TiN(001)–amorphous HfO2–TiN(001) junction with O added at an areal density of 5.2 nm⁻², added C atom (bonded to 1 N at 1.32 Å and 3 Ti at 1.99 to 2.34 Å; in the electrode's outer plane) at interstitial C (in the electrode's outer plane) in a stack; r²SCAN (remark: one small model of the interface; the stack has a lower, rebuilt form; includes a wider rearrangement of the stack; atoms move off their sites); Bader charge of C (ground state) -0.45 e
bare Ru(0001) surface, C atom (bonded to 2 O and C) of intact adsorbed tBuCOOH, at a coverage of 0.99/nm²; r²SCAN on r²SCAN+rVV10 geometries; Bader charge of C (ground state) 1.55 e; Bader charge of C (with the core hole, counting its charge) 0.35 e; adsorbate's gain of Bader electrons with the core hole (which overstates the charge transfer) 0.90